First-principles data

compound & symmetry & system & theory & density of states within about 0.2 eV of the Fermi level [states/eV per atom] \\
\hline
BaMgCu & P4/nmm & on the lattice of BaMgAu & r2SCAN & 0.775 \\